compound & symmetry & system & method & remark & ⁷⁵As isotropic hyperfine coupling constant a$_{iso}$ [MHz] & b(⁷⁵As) (anisotropic hf term, A∥ = a + 2b) [MHz] \\
\hline
zinc blende GaAs & F$\bar{4}$3m & complex formed by a missing As atom and Be at the Ga position, charge -1, spin 1/2, about Cs symmetry, nucleus: As with 4 Ga at 2.44 to 2.52 Å, 5.95 Å from the atom with the most spin, mean of 2 alike & PBEsol on HSE06 geometries & this charge is never the stable one; the isotropic part lacks core polarization; in a test radical the isotropic part was over 25% off the all-electron value & 122 & 6.41 \\